{"formula": "Hf1 O4 Zn2", "sg": "Imma", "xc": "GGA-PBEsol", "lowest zone-center optical phonon frequency (negative if imaginary) [1/cm]": 44.26, "mean electronic dielectric constant ε∞": 4.510, "static refractive index n(0) averaged over directions": 2.124}
{"formula": "Ag1 Nb5", "sg": "Cmmm", "case": "+1.5% uniaxial strain along [100]", "xc": "HSE", "lowest zone-center optical phonon frequency (negative if imaginary) [1/cm]": 92.13}
{"formula": "WC-type zirconium monotelluride", "case": "+2.4% biaxial strain in the (10-10) plane, other dimensions held", "xc": "GGA-PBEsol", "lowest zone-center optical phonon frequency (negative if imaginary) [1/cm]": 184.8}
{"formula": "Cd4 Mg1 S5", "sg": "R3m", "case": "-3.6% biaxial strain in the (11-20) plane", "xc": "GGA-PBEsol", "lowest zone-center optical phonon frequency (negative if imaginary) [1/cm]": 27.08}
{"formula": "Hg3 Mg2 Se3 Te2", "sg": "R3m", "xc": "r²SCAN", "lowest zone-center optical phonon frequency (negative if imaginary) [1/cm]": 15.78}
{"formula": "Cd2YPO6", "sg": "R-3", "xc": "GGA-PBEsol", "lowest zone-center optical phonon frequency (negative if imaginary) [1/cm]": 63.45, "mean electronic dielectric constant ε∞": 4.770, "static refractive index n(0) averaged over directions": 2.184, "refractive index difference ne − no": -0.062}
{"formula": "C1 Cd1 Hf2", "sg": "R3m", "xc": "PET-OMAD-S (machine-learned potential)", "lowest zone-center optical phonon frequency (negative if imaginary) [1/cm]": 67.76}
{"formula": "Y5InN6", "sg": "P2/m", "case": "+2.4% biaxial strain in the (010) plane", "xc": "HSE", "lowest zone-center optical phonon frequency (negative if imaginary) [1/cm]": 57.60}
{"formula": "B19 MoIr", "sg": "Pmma", "case": "-3% uniaxial strain along [001], other dimensions held", "xc": "HSE", "lowest zone-center optical phonon frequency (negative if imaginary) [1/cm]": -48.61}
{"formula": "B4 Nb1 V4", "sg": "I4/m", "xc": "PET-OMat-S (machine-learned potential)", "lowest zone-center optical phonon frequency (negative if imaginary) [1/cm]": 171.6}
{"formula": "Mg2CdZnTe4", "sg": "I-4", "xc": "r²SCAN", "lowest zone-center optical phonon frequency (negative if imaginary) [1/cm]": 49.38, "average κL at room temperature [W/mK]": 6.835, "κL perpendicular to c at room temperature [W/mK]": 6.988, "phonon thermal conductivity along the c-axis at room temperature [W/mK]": 6.528, "Tr(κL)/3 at room temperature with zero isotopic mass variance [W/mK]": 7.006}
{"formula": "IBr (iodine bromide)", "sg": "P2₁/c", "case": "at 3 GPa", "xc": "r²SCAN+D3(BJ)", "lowest zone-center optical phonon frequency (negative if imaginary) [1/cm]": 24.52}
{"formula": "Au4 Pd3", "sg": "I4/mmm", "case": "on the lattice of Au4Cu3", "xc": "EAM (force field)", "remark": "doubtful: it relaxed to a cell whose proportions differ from the given one's by over 8%", "lowest zone-center optical phonon frequency (negative if imaginary) [1/cm]": 54.19}
{"formula": "L21 TiNi₂Sn", "xc": "GGA-PBEsol", "lowest zone-center optical phonon frequency (negative if imaginary) [1/cm]": 114.0}
{"formula": "Cu1 Hf2 Rh1", "sg": "P4/mmm", "xc": "GGA-PBEsol", "lowest zone-center optical phonon frequency (negative if imaginary) [1/cm]": 81.12}
{"formula": "AsF₃ (arsenic(III) fluoride)", "sg": "Pna2₁", "case": "at 3 GPa", "xc": "PET-MAD-S 1.6+D3(BJ) (machine-learned potential)", "lowest zone-center optical phonon frequency (negative if imaginary) [1/cm]": 18.14}
{"formula": "Al1 Cu2 In1 S1 Se3", "sg": "P1", "xc": "SevenNet-0 (machine-learned potential)", "lowest zone-center optical phonon frequency (negative if imaginary) [1/cm]": 52.42}
{"formula": "Cd2Pb2SeS3", "sg": "C2", "case": "on the lattice of Cd2Hg2SeS3", "xc": "r²SCAN", "lowest zone-center optical phonon frequency (negative if imaginary) [1/cm]": -52.22}
{"formula": "Ba2Eu2InGa3Al4", "sg": "I4mm", "xc": "GGA-PBEsol", "lowest zone-center optical phonon frequency (negative if imaginary) [1/cm]": 56.94}
{"formula": "Ir1 Ni1 V6", "sg": "Pm3̄", "xc": "MACE-MPA-0 (machine-learned potential)", "lowest zone-center optical phonon frequency (negative if imaginary) [1/cm]": 87.95}
{"formula": "La1 Ti2 Zn1", "sg": "P4mm", "xc": "GGA-PBEsol", "lowest zone-center optical phonon frequency (negative if imaginary) [1/cm]": 90.86}
{"formula": "In1 Pt2 Y2", "sg": "Immm", "xc": "PET-OMat-S (machine-learned potential)", "lowest zone-center optical phonon frequency (negative if imaginary) [1/cm]": 44.14}
{"formula": "Mg1 Pd2 Sn1", "sg": "Fm3̄m", "xc": "DFT-LDA", "lowest zone-center optical phonon frequency (negative if imaginary) [1/cm]": 100.9}
{"formula": "Al2 Ba1 O6 Pb1", "sg": "R3̄", "xc": "MACE-MPA-0 (machine-learned potential)", "lowest zone-center optical phonon frequency (negative if imaginary) [1/cm]": 62.48}